Calculated properties

Task: estimate the r2SCAN+rVV10 result for the reaction Mg-O-H* + SiMe3(NMe2) → Mg-O-SiMe3* + HNMe2 (next cycle's ligand exchange; following O-H* + MgCp2 → O-Mg(C5H5)* + CpH and then O-Mg(C5H5)* + H2O → O-Mg(OH)* + CpH; the grafted Mg is bonded to two O and one OH of the surface) on hydroxylated α-cristobalite SiO2(101) (single silanols, 4.9 OH/nm²) (cell area 1.63 nm²) (remark: the reference surface relaxed to a lower form; the saddle covers only part of the step; the starting fragment isn't quite the equation's; so low a frequency is only rough).
Answer: lower bound on the imaginary frequency of the transition state 65 1/cm